Simulation summary

ErSCl (Pmmn), freestanding sheet, 1 layer | rVV10 | maximum site-projected spin moment 2.833 μ_B